{"formula": "BaInO6SbSr", "sg": "F-43m", "xc": "r2SCAN meta-GGA", "volume [Å³ per atom]": 13.9}